{"formula": "wurtzite AlN", "sg": "P63mc", "case": "osmium incorporated on the aluminum sublattice (OsAl), charge +2, spin 1/2, about Cs symmetry, nucleus: Al with 4 N at 1.87 to 1.95 Å, 3.25 Å from the atom with the most spin, mean of 2 alike", "xc": "r²SCAN on HSE06 geometries", "remark": "the isotropic part lacks core polarization", "²⁷Al isotropic hyperfine coupling constant [MHz]": 7.26, "²⁷Al anisotropic hyperfine constant b (A∥ = a + 2b) [MHz]": 1.98}
{"formula": "α-Al2O3", "case": "carbon–vacancy complex (CAl–VAl), charge +2, spin 2, about C1 symmetry, nucleus: Al with 6 O at 1.83 to 2.01 Å, 1.86 Å from the atom with the most spin", "xc": "r²SCAN on HSE06 geometries", "remark": "the ground state is unsure; the isotropic part lacks core polarization", "²⁷Al isotropic hyperfine coupling constant [MHz]": -6.43, "²⁷Al anisotropic hyperfine constant b (A∥ = a + 2b) [MHz]": 0.26}